Computed values

Q: What does DFT (r2SCAN) give for half-Heusler LiMgSb?
A: The highest Γ-point phonon frequency without LO–TO splitting is 279 cm⁻¹, the position of the strongest IR band is 219 cm⁻¹, the strength of the most intense infrared absorption line normalised to the summed strength of all lines is 86 %, the band strength A of the most intense infrared absorption is 858 km/mol per formula unit and the volume-normalized sum of all IR mode intensities is 13.73 km/mol per Å³.